tin (Sn) (space group I4₁/amd, #141), β-Sn structure, shear on the (010) plane in the [001] direction, all other stress components relaxed by RPBE (remark: the same calculation in r2SCAN missed its lab check; so low a stress is rough, and there may be a later peak; the functionals may not fail in the same way; the crystal gives way abruptly) → ideal shear strength (first maximum of the true stress) 0.72 GPa
germanium nitride (Ge₃N₄) (space group P6₃/m, #176), isostructural with β-Si₃N₄, shear plane (0001), shear direction [1̄21̄0], remaining stresses relaxed by r²SCAN (remark: this method missed its lab check; the crystal gives way abruptly) → ideal shear strength (first maximum of the true stress) 15.8 GPa
molybdenum disilicide (MoSi₂) (space group P6₂22, #180), C40 crystal, shear plane (0001), shear direction [1̄21̄0], cell otherwise free to relax by GGA-PBEsol (remark: the same calculation in r2SCAN missed its lab check; treated as a metal, though r2SCAN gives it a small gap) → ideal shear strength (first maximum of the true stress) 24.3 GPa
Pt2Si (space group I4/mmm), in shear on (011) along [100], other stresses relaxed by GGA-PBEsol (remark: the same calculation in r2SCAN missed its lab check; the crystal gives way abruptly) → ideal shear strength (first maximum of the true stress) 8.53 GPa
PtSi (space group Pnma), MnP-type structure, axes b < a < c, in shear on (010) along [100], other stresses relaxed by RPBE (remark: the same calculation in r2SCAN missed its lab check; in r2SCAN the structure is unstable, or nearly so, even before it's strained; another distortion may set in much earlier; the structure may change to another form before the highest stress; earlier instabilities weren't tested; the crystal gives way abruptly) → ideal shear strength (first maximum of the true stress) 6.38 GPa
tin dioxide (SnO₂) (space group P4₂/mnm, #136), rutile structure, shear on the (001) plane in the [010] direction, remaining stresses relaxed to zero by GGA-PBEsol (remark: the same calculation in r2SCAN missed its lab check) → ideal shear strength (first maximum of the true stress) 22.0 GPa
BeO (space group P63mc), wurtzite structure, in shear on (10-10) along [-12-10], other stresses relaxed by RPBE (remark: the same calculation in r2SCAN missed its lab check) → ideal shear strength (first maximum of the true stress) 26.5 GPa
GaSb (space group F-43m), in shear on (111) along [-1-12], other stresses relaxed by HSE06 on r²SCAN geometries (remark: the same calculation in r2SCAN missed its lab check) → ideal shear strength (estimated at the r2SCAN peak strain) 7.65 GPa
NbN (space group Fm-3m), under a constant hydrostatic pressure of 4 GPa, in shear on (110) along [1-10], other stresses relaxed, stress and strain counted from the hydrostatic state by r²SCAN (remark: not checked against measurements; in r2SCAN the structure is unstable, or nearly so, even before it's strained; earlier instabilities weren't tested) → ideal shear strength (first maximum of the true stress) 27.9 GPa, engineering shear strain at peak shear stress 17.5 %
TiO2 (space group I41/amd), anatase structure, in shear on (011) along [100], other stresses relaxed by GGA-PBEsol (remark: the same calculation in r2SCAN missed its lab check) → ideal shear strength (first maximum of the true stress) 7.30 GPa
indium arsenide (InAs) (space group F4̄3m, #216), sheared along [110] on (001), cell otherwise free to relax by HSE06 on r²SCAN geometries (remark: the same calculation in r2SCAN missed its lab check) → ideal shear strength (estimated at the r2SCAN peak strain) 8.25 GPa
tin disulfide (SnS₂) (space group P3̄m1, #164), 1T polytype, shear on the (0001) plane along [1̄100], all other stress components relaxed by rev-vdW-DF2 (remark: the same calculation in r2SCAN+rVV10 missed its lab check; the indices depend on the axes' setting, which may be turned 180° about c from the usual one) → ideal shear strength (first maximum of the true stress) 1.00 GPa